- ScPbPBr2 (P-6m2), at 4.5 GPa: r2SCAN+rVV10 volume 31 Å³/atom
- Hg5CdS6 (Pm, #6): DFT-PBE formation energy -0.2 eV/atom